Calculated properties

crystal; space group; case; theory; remark; result
clean (1-102)-oriented α-Al2O3 surface; -; "C atom (in C2H3O2; bonded to 2 O and C) of reacted acetic acid (split into C2H3O2 (on Al) and H (on O)), coverage 0.82 × 10¹⁴ cm⁻²"; r²SCAN ΔSCF on r²SCAN+rVV10 geometries; "not checked against measurements; other products may be lower; less sure, as electrons probably drifted into a level that the hole pulls down"; "chemical shift ΔEb of the carbon 1s binding energy relative to carbon bonded to 2 oxygen atoms and to carbon in AcOH vapour -0.70 eV; final-state contribution to the C 1s core-level shift relative to C bonded to 2 O and C in gas-phase AcOH -1.61 eV"
a bilayer of GaSe-type GaInS2 (S-Ga-In-S from the bottom) on ZrS2 in AbC AccA stacking; -; sites lettered from the bottom, anions in capitals, strained to a common lattice; r²SCAN+rVV10; not checked against measurements; "VB maximum position w.r.t. the vacuum above the slab (at 0.21 of the Γ→K segment) -6.771 eV; share of the VBM partial charge density in layer 1 from the bottom 12 %; share of the VBM partial charge density in layer 2 from the bottom 88 %; CBM at M vs. vacuum (top surface) -5.684 eV; CBM weight on layer 1 from the bottom 99 %; CBM weight on layer 2 from the bottom 1 %"
the reaction Rh(acac)(cod)* → Rh(cod)* + acac* on Rh(111) precovered with 15.9 Zn per nm²; -; 1.57 nm² cell, acac: acetylacetonate, cod: 1,5-cyclooctadiene; rev-vdW-DF2; "this method missed its lab check on clean surfaces' barriers; it binds differently on the clean surface; the clean surface's value is doubtful"; transition-state energy relative to that on the clean surface, both referenced to the gas phase 1.79 eV
2H-aluminum nitride; -; beryllium–vacancy complex (Be_Al–V_Al), lowest formation energy configuration for each q; DFT (r2SCAN); "the spin is unsure; the pair may not be bound; not checked against measurements"; "(-2/-1) CTL above the VBM 1.83 eV; pressure coefficient of the (-1/-2) charge transition level with respect to the valence band edge 6 meV/GPa; ∂(E_CBM − ε(-1/-2))/∂P 36 meV/GPa"
zinc-blende ZnTe; -; scandium substituting for zinc (Sc_Zn); r²SCAN+rVV10 with HSE06 band edges + a polaron self-interaction correction; "a charge may not be stable; this method missed its lab check on levels"; "zero-phonon energy for hole capture at a centre of charge 0 1.68 eV; relaxation energy for hole capture in charge state 0 0.14 eV; PL FWHM (300 K, hole capture, initial charge 0) 0.20 eV"
tetragonal NbAl3 (niobium trialuminide); No. 139; tI8 D0₂₂, stretched along [100] under uniaxial stress; DFT-PBEsol; "not checked against measurements; in r2SCAN an instability sets in before the peak"; engineering tensile strain at peak stress 14.5 %
Sn_6 supported on the 0.5 ML (2×1) phase of O chemisorbed in the threefold hollows of W(110); -; most favorable lying-down configuration; r²SCAN+rVV10; the flat form isn't level; "closest Sn···Sn contact within the cluster 2.93 Å; nearest-neighbour distance to surface O 2.14 Å; net Bader charge of the cluster 1.46 e; cluster-projected net spin moment, Hirshfeld scheme 0.0 μB; binding energy of the cluster to the surface, relative to the free cluster in the same frozen geometry (positive if bound) 10.57 eV"
reaction TiBr* + H* → Ti* + HBr* on Si/Ti-terminated C54-TiSi2(131) (axes a < b < c); -; -; rev-vdW-DF2; "this method missed its lab check; no saddle, and the path may rise further; the top lies below the separated reactants or products"; peak energy of the proposed reaction pathway with respect to the separately adsorbed reactants 2.04 eV
non-crystalline In–Ga–Zn oxide with [In]:[Ga]:[Zn] = 2:1:2; -; "O atom (bonded to 2 In and 2 Zn; to 2 In and 1 Zn without the defect; 3.36 Å from the defect) at interstitial H (charge -1; as a hydroxyl; nearest metals In at 2.7 Å, Zn at 2.7 Å, Zn at 2.7 Å, Ga at 2.9 Å and Zn at 3.0 Å)"; LAK on r²SCAN geometries; "such values missed their lab check; a learned potential made the glass; metals trap two of the electrons, and in HSE06 such forms are almost never as stable as charge +1; includes a lasting rearrangement of the glass"; ¹⁷O QCC (C_Q) 2.69 MHz
A-lanthanum oxide; -; hafnium–vacancy complex (Hf_La–V_La), charge -2, on the O site with 4 La at 2.37 to 2.45 Å, atom: O with 3 La at 2.29 to 2.32 Å, 2.5 Å from the defect; HSE06 ΔSCF on r²SCAN geometries; such values missed their lab check; "O 1s binding energy shift with respect to the corresponding site in the pristine bulk -0.62 eV; ΔEB(O 1s) relative to the perfect-crystal O site average -0.49 eV"
clean rutile SnO2(110) slab; -; ordered monolayer of the thiol C11H24OS (R-SH → RS* + H*, R = 11-hydroxyundecyl, H* on a surface anion), surface density 2.33 molecules per nm², 1 in each cell; rev-vdW-DF2; "this kind of calculation missed its lab check; sensitive to the slab's thickness; such tilts were far too large"; cant angle of the chains from the surface normal 67 °
amorphous Ga2O3; -; "O atom (neighbours Ga at 1.86 Å (which has 4 O), Ga at 1.88 Å (3 O), Ga at 1.95 Å (5 O); 2.89 Å from the defect) at an O vacancy holding one H (charge 0; as H on metal; the missing O was bonded to 3 Ga; nearest metals Ga at 1.7 Å, Ga at 2.5 Å, Ga at 2.7 Å, Ga at 3.2 Å and Ga at 3.7 Å)"; HSE06 on r²SCAN geometries; "a learned potential made the glass; this form is never the stable one in HSE06"; "local s spin magnetization inside the PAW sphere 0.009 electrons; on-site p spin magnetisation within the PAW radius 0.045 electrons"
amorphous indium gallium oxide with an atomic In:Ga ratio of 3:1; -; Ga atom (bonded to 5 O at 1.86 to 2.11 Å), no defects, quench #5; r²SCAN with semicore states; "such values missed their lab check; a learned potential made the glass"; ⁷¹Ga quadrupolar coupling constant C_Q -13.5 MHz
thermal-mode ALD Ru on Ru(0001) (precursor: RuH2(PF3)4, co-reactant: O3); -; doses: 10 Pa for 2 s then 100 Pa for 10 s, with 5 s purges; a mean-field microkinetic model on optB88-vdW//rev-vdW-DF2 (worse than guessing on published processes); "this model missed its lab check; near this end, growth that counts as self-limited may still rise with the dose"; "T_low of the atomic layer deposition window, scanned from 50 to 400 °C 175 °C; maximum deposition temperature within the ALD window, scanned from 50 to 400 °C 200 °C"
clean m-ZrO2(-111) surface with an adsorbed Co_4 cluster; -; lowest in energy among the heaped or upright isomers; r²SCAN+rVV10; -; "closest Co···Co contact within the cluster 2.22 Å; nearest-neighbour distance to surface O 1.91 Å; net Bader charge of the cluster 0.52 e; cluster-projected net spin moment, Hirshfeld scheme 6.4 μB; binding energy of the cluster to the surface, relative to the free cluster in the same frozen geometry (positive if bound) 5.43 eV"
beta-silicon nitride; -; hafnium–vacancy complex (Hf_Si–V_N), charge -2, spin 1/2, on the N site with 3 Si at a mean 1.74 Å, about Cs symmetry, nucleus: Si with 4 N at 1.68 to 1.75 Å, 3.29 Å from the atom with the most spin; PBEsol on HSE06 geometries; the isotropic part lacks core polarization; "isotropic hyperfine constant a(²⁹Si) -44.7 MHz; ²⁹Si anisotropic hyperfine parameter b (with A∥ = a + 2b) -1.70 MHz"
monoclinic hafnium oxide; -; magnesium–lithium complex (Mg_Hf–Li_i), charge 0, spin 1/2, about C1 symmetry, nucleus: Mg with 6 O at 2.01 to 2.27 Å and 1 Li at 2.35 Å, part of the defect, 2.26 Å from the atom with the most spin; PBEsol on HSE06 geometries; this charge is never the stable one; "²⁵Mg quadrupolar coupling constant CQ 5.91 MHz; atomic spin population (Voronoi partitioning) -0.003 electrons"
amorphous SiO2 surface with 4.1 OH groups per square nanometer; -; "reaction O-H* + O-Sn(OMe)3* → (O)2Sn(OMe)2* + MeOH (later ligand exchange; following O-H* + Sn(OMe)4 → O-Sn(OMe)3* + MeOH; the grafted Sn is bonded to one O and one OH of the surface), periodic cell with a 1.45 nm² cross section"; transition-state theory on HSE06-D3(BJ)//r²SCAN+rVV10; "r2SCAN+rVV10 missed its lab check on barriers; one patch of a glass that a learned potential made; the products lie above the transition state"; "decadic logarithm of the unimolecular rate constant in s⁻¹ for barrier crossing at 100 °C 5.7; decadic logarithm of the unimolecular rate constant in s⁻¹ for barrier crossing at 200 °C 7.2; decadic logarithm of the unimolecular rate constant in s⁻¹ for barrier crossing at 300 °C 8.1; decadic logarithm of the unimolecular rate constant in s⁻¹ for barrier crossing at 400 °C 8.8"
layered hexagonal Zn0.67Mg0.33O with Sn donors on 4.17% of the cation sublattice and compensating metal-site vacancies on 4.17% of it, flat layers imposed; -; zero stress, one Zn28Mg16Sn2O48 special quasirandom structure (SQS); DFT (LDA); not checked against measurements; "a lattice parameter 3.416 Å; unit-cell edge c 4.325 Å"
zinc-blende gallium antimonide; -; tantalum substituting for gallium (Ta_Ga), charge q = 0, 2S = 2; PBEsol (partly with r²SCAN force constants) + T-matrix and Boltzmann transport; "the same calculation in r2SCAN missed its lab check; leaves out scattering by the defect's spin or reorientation; the host's gap nearly or wholly closes in this functional; sensitive to a small gap between the defect's levels"; "lattice contribution to the thermal conductivity at room temperature with 1 × 10¹⁷ defects per cm³ 29.8 W/m-K; κL at room temperature with 1 × 10¹⁸ defects/cm³ 29.0 W/m-K; κ_lat(300 K) at a defect concentration of 1×10¹⁹ cm⁻³ 24.1 W/m-K; lattice contribution to the thermal conductivity at room temperature with 1 × 10²⁰ defects per cm³ 14.2 W/m-K; κL at room temperature with 1 × 10²¹ defects/cm³ 5.99 W/m-K"
gas-phase dissociation BCl2(hfac)⁺ → BCl(hfac)⁺ + Cl; -; hfac: hexafluoroacetylacetonato; ωB97M-V//ωB97X-D3(BJ); not checked against measurements; energy of dissociation at 0 K 0.42 eV
Mo36Si54C10 with an amorphous structure; -; quenched from the melt; r²SCAN on PBEsol geometries; "some light atoms bonded to each other; a learned potential made the glass"; "approximate molybdenum share of the summed partial densities of states at the Fermi energy 86 %; approximate silicon share of the summed partial densities of states at the Fermi energy 11 %; approximate carbon share of the summed partial densities of states at the Fermi energy 3 %"
bare Pt(111) surface; -; ordered monolayer of the phosphonic acid C18H39O3P (R-PO(OH)2 → RPO3* + H2, R = octadecyl); optB88-vdW on rev-vdW-DF2 geometries; this kind of calculation missed its lab check; molecular areal density of lowest energy per molecule (candidates 3.75, 4.28 and 5) 4.28 molecules/nm²
Si2H6 adsorbed on fluorinated anatase TiO2(101), with 5.2 terminal F and 5.2 bridging F per nm²; -; coverage 0.86 per nm², reacted: split into 2 × SiH3 (on F), 1 Si-Si bond opened; RPBE-D3//r²SCAN+rVV10; "not checked against measurements; electrons probably enter the slab's conduction band, so it's sensitive to the cell and method; other products may be lower"; reactive adsorption energy from the gas (negative if exothermic) -1.46 eV